| compound | space group | system | functional | remark | result |
|---|---|---|---|---|---|
| trigonal Zn$_2$CdMg$_3$Te$_6$ | P3m1 | - | DFT (PBEsol) | - | harmonic mean of the directional hole effective masses 0.340 m_e |
| tetragonal SnTiSr$_2$O$_6$ | P4/mmm | - | TPSS | doubtful | harmonic mean of the directional hole effective masses 1.113 m_e |
| trigonal Zn$_3$CdS$_4$ | P3m1 | - | DFT (PBE) | - | harmonic mean of the directional hole effective masses 0.483 m_e |
| rhombohedral AlInSc$_2$O$_6$ | R3 | (0001) plane strained biaxially by +1% | DFT (PBEsol) | doubtful | harmonic mean of the directional hole effective masses 1.721 m_e |
| tetragonal RbCsGe$_2$Cl$_6$ | P4/mmm | - | PW91 | - | harmonic mean of the directional hole effective masses 0.066 m_e |
| orthorhombic Zr$_2$PbBaO$_6$ | Pmm2 | - | DFT (PBE) | doubtful | harmonic mean of the directional hole effective masses 1.711 m_e |
| monoclinic W$_4$S$_5$Se$_3$ | Pm | (001) plane strained biaxially by +0.5% | r2SCAN meta-GGA | - | harmonic mean of the directional hole effective masses 0.649 m_e |
| potassium zinc arsenide K$_{4}$ZnAs$_{2}$ | R-3m | - | DFT (PBEsol) | doubtful | harmonic mean of the directional hole effective masses 2.111 m_e |
| rhombohedral Al$_3$In$_2$P$_3$As$_2$ | R3m | - | DFT (PBEsol) | - | harmonic mean of the directional hole effective masses 0.231 m_e |
| monoclinic Lu$_2$YLaO$_6$ | Pm | +2% [100] uniaxial strain, lateral dimensions fixed | DFT (PBEsol) | - | harmonic mean of the directional hole effective masses 1.067 m_e; energy relative to the unstrained structure 2.610 meV/atom; uniaxial stress (+ tensile, − compressive) 3.381 GPa |
| rhombohedral MgNa$_2$Si$_2$O$_6$ | R-3 | - | DFT (PBE) | doubtful | harmonic mean of the directional hole effective masses 8.840 m_e |
| Sc2In3AlN6 | Fmmm | +1.5% shear strain between [010] and [001] | r2SCAN meta-GGA | doubtful: the k-points may have missed a band edge, or a crossing of bands | harmonic mean of the directional hole effective masses 0.591 m_e |
| cubic AlLaO$_3$ | Pm-3m | uniaxial strain ε = +3% along [110] | PBE+D4 | - | harmonic mean of the directional hole effective masses 0.925 m_e; energy relative to the unstrained structure 9.625 meV/atom; uniaxial stress (+ tensile, − compressive) 9.573 GPa |
| trigonal ZnBeS$_2$ | P3m1 | - | DFT (PBEsol) | - | harmonic mean of the directional hole effective masses 0.548 m_e; G$_{Hill}$ 44.38 GPa; E$_{Hill}$ 113.5 GPa; c$_{11}$ 141.9 GPa; c$_{12}$ 56.75 GPa |
| HfZr2SnO8 | Amm2 | - | mBJ | doubtful | harmonic mean of the directional hole effective masses 1.905 m_e |
| orthorhombic CoMnF$_4$ | Cmm2 | uniaxial strain ε = +1.6% along [010] | DFT (PBE) | doubtful | harmonic mean of the directional hole effective masses 6.914 m_e |
| tetragonal TaBiSr$_2$O$_6$ | I4/m | - | DFT (PBEsol) | - | harmonic mean of the directional hole effective masses 0.470 m_e |
| rhombohedral GeSi$_5$N$_8$ | R-3m | - | DFT (PBEsol) | doubtful | harmonic mean of the directional hole effective masses 1.034 m_e |
| orthorhombic Ga$_4$PAs$_3$ | Amm2 | - | DFT (PBE) | - | harmonic mean of the directional hole effective masses 0.076 m_e |
| In3GaN4 | C2/m | - | DFT (PBE) | doubtful | harmonic mean of the directional hole effective masses 0.568 m_e |
| trigonal PdNa$_2$C$_2$ | P-3m1 | - | DFT (PBE) | doubtful | harmonic mean of the directional hole effective masses 0.805 m_e |
| tetragonal In$_2$AgLiTe$_4$ | I-4 | - | WC | - | harmonic mean of the directional hole effective masses 0.228 m_e |
| tetragonal Al$_2$Ga$_2$InAs$_5$ | I-4m2 | (001)-plane biaxial strain: +3%, cell clamped out of plane | PBE+D3(BJ) | doubtful: the gap is so narrow that the bands may be inverted | harmonic mean of the directional hole effective masses 0.062 m_e |
| Ge$_4$P$_2$BrCl | - | sheet | DFT-LDA | doubtful | harmonic mean of the directional hole effective masses 0.724 m_e |
| trigonal GaAlP$_2$ | P3m1 | (0001) plane strained biaxially by +2% | PBE+D4 | - | harmonic mean of the directional hole effective masses 0.276 m_e |
| anti-CdCl2-type Cs$_2$O | - | (0001)-plane biaxial strain: -2.25%, cell clamped out of plane | r2SCAN meta-GGA | - | harmonic mean of the directional hole effective masses 2.133 m_e |
| c-BN | - | 6 GPa | DFT (PBE) | - | harmonic mean of the directional hole effective masses 0.522 m_e |
| trigonal Mg$_6$S$_5$Se | P3m1 | (10-10) plane strained biaxially by +1% | DFT (PBEsol) | - | harmonic mean of the directional hole effective masses 0.680 m_e; energy relative to the unstrained structure 1.105 meV/atom; average in-plane stress (tensile positive) 0.773 GPa |
| orthorhombic VGaO$_4$ | Cmmm | 15 GPa | DFT (PBEsol) | - | harmonic mean of the directional hole effective masses 1.625 m_e |
| trigonal Ga$_3$InS$_4$ | P3m1 | - | DFT-LDA | - | harmonic mean of the directional hole effective masses 0.326 m_e; G$_{Hill}$ 22.02 GPa; E$_{Hill}$ 55.26 GPa; c$_{11}$ 111.9 GPa; c$_{12}$ 31.63 GPa |
| orthorhombic Zn$_4$SSe$_2$Te | Pmm2 | uniaxial strain ε = -2% along [100] | GLLB-SC | doubtful | harmonic mean of the directional hole effective masses 0.300 m_e |
| elpasolite LaLiCs$_2$Cl$_6$ | - | - | vdW-DF-cx | doubtful | harmonic mean of the directional hole effective masses 1.816 m_e |